Computed values

1. monoclinic HfNa2Se4U (space group P2/m): r²SCAN unsigned on-site spin magnetic moment (U, w/ SOC) 2.36 Bohr magnetons
2. Sr5Ca3 (space group Cmmm): r²SCAN calculated energy gap 0.00 eV
3. C7H3NO4Pb (space group P21/c): r2SCAN+rVV10 bulk modulus B 21.8 GPa
4. orthorhombic B12CNaP (space group Ima2): r²SCAN calculated energy gap 2.78 eV
5. rhombohedral Bi2S3 (space group R-3m): r2SCAN+rVV10 elastic stiffness constant C11 95.8 GPa, elastic stiffness constant C12 28.5 GPa, elastic stiffness constant C13 18.9 GPa, elastic stiffness constant C33 35.3 GPa, elastic stiffness constant C44 17.0 GPa, elastic stiffness constant C14 -8.7 GPa
6. cubic Ag3F12Na4Pb (space group Im-3): r²SCAN electron DOS effective mass 31 mₑ, CB effective density of states at room temperature 4.3e+21 per cm³, spacing of the two lowest conduction bands in the spin channel of the CBM 0.00 eV, separation between Ec↑ and Ec↓ 3.46 eV, valence band DOS mass 31 mₑ, 300 K effective density of valence-band states NV 4.2e+21 per cm³
7. monoclinic Am3Fe4O12Sr (space group Pm): HSE06 calculated energy gap 0.64 eV
8. BaAl11 (space group I41/amd): r²SCAN PDOS(EF) of barium 5d orbitals per eV per atom of Ba 0.45, PDOS(EF) of aluminum 3p orbitals per eV per atom of Al 0.29
9. Cs3BSe3O12 (space group P21/c): r²SCAN r2SCAN-calculated gap in the absence of spin-orbit effects 4.23 eV
10. C13H15O4P (space group P21): r2SCAN+rVV10 ⟨q_Bader⟩(C) 0.00 e, ⟨q_Bader⟩(H) 0.14 e, ⟨q_Bader⟩(P) 3.61 e, ⟨q_Bader⟩(O) -1.41 e
11. NaGdPdO3 (space group C2/m): HSE06 calculated energy gap 2.28 eV
12. orthorhombic CoF6FeFr (space group Imma): r2SCAN+U shifted to the HSE06 gap refractive index along the a axis at 589 nm 1.60, refractive index along the b axis at 589 nm 1.57, c-axis refractive index at 589 nm 1.61